Computed values

| Crystal | System | Method | Remark | Result |
|---|---|---|---|---|
| reaction Ir(CH2CHCHCH2)(Cp)* → Ir(CH2CHCHCH2)* + (Cp)* on Ir(111) precovered with 5.6 NH per nm² | in-plane cell area 1.61 nm² | harmonic transition-state theory on rev-vdW-DF2 | this method missed its lab check on clean surfaces' barriers; the layer has a lower arrangement that the search missed; counts from the reactant's rearranged layer; the top may be too high, as its layer is in a higher form than the reactant's; the search may have missed a lower arrangement of the layer; DFT didn't follow the whole path; may be too fast, as any rise to the separated fragments isn't counted | log10 of the unblocked reaction probability per gas-surface encounter at 300 °C (no blocking by the layer) -18.0 |
| P substituting for Hf at the 180° domain wall on (010) in ferroelectric orthorhombic (Pca2_1) Hf₀.₅Zr₀.₅O₂ | for a defect in the +1 charge state at (0, 0, 0) of the nonpolar parent cell, one per 53 Å² of wall, cation layers alternating along c, tetragonal distortion inverted, polar layers in registry, Pbca-like wall advancing as O moves through the cation plane | LDA on r2SCAN+rVV10 geometries | not checked against measurements; the defect partly reverses its neighbours; a lower path may be missing; uncorrected for its images' field, which can attract the wall | Ea for the wall step through the defect, easier direction 0.699 eV; barrier to the wall stepping through the defect in the less favorable direction 0.961 eV; overall migration barrier of the domain wall past the defect in the easier direction 1.544 eV; highest overall energy barrier for domain-wall motion past the defect in the harder direction 1.544 eV |